- one NH$_3$ molecule on free-standing monolayer h-BN with a pyrene-shaped 16-atom pore (four fused rings) whose 10 edge atoms are each terminated by one H, the relaxed defect's two sides differ, and one is called the upper, in its physisorption well on the way out below: r2SCAN+rVV10 longest N-H bond length in the molecule 1.017 Å, largest displacement of an atom of the sheet 0.40 Å, net spin moment 0.00 μB